Calculated properties

At the PBEsol on HSE06 geometries level, a substitutional chlorine impurity at the oxygen site (Cl_O) in monoclinic zirconia (P2_1/c, No. 14) (charge 0, spin 1/2, on the O site with 3 Zr at a mean 2.09 Å, about C1 symmetry, nucleus: Cl with 3 Zr at 2.44 to 2.60 Å and 3 O at 2.64 to 2.71 Å, part of the defect, 2.44 Å from the atom with the most spin) (remark: the isotropic part lacks core polarization; in a test radical the isotropic part was over 25% off the all-electron value) shows an isotropic ³⁵Cl hyperfine coupling a of -2.27 MHz and an axial ³⁵Cl hyperfine coupling b (A∥ = a + 2b) of -0.32 MHz.
According to PBEsol on HSE06 geometries, chlorine on a lattice site (Cl_C) in cubic diamond (carbon) (charge 0, spin 3/2, about C2v symmetry, nucleus: Cl with 4 C at 1.72 to 2.05 Å, part of the defect, 2.05 Å from the atom with the most spin) (remark: the ground state is unsure; the isotropic part lacks core polarization; in a test radical the isotropic part was over 25% off the all-electron value) has an isotropic ³⁵Cl hyperfine coupling a of 342 MHz and an axial ³⁵Cl hyperfine coupling b (A∥ = a + 2b) of -13.9 MHz.